Simulation summary

Q: What does LDA on r²SCAN geometries give for the intrinsic stacking fault on (111) in SiC (F-43m) (under 3% compressive strain along the plane's normal, counting the work against that constant stress) (remark: not checked against measurements)?
A: The planar fault energy is 27.1 mJ/m².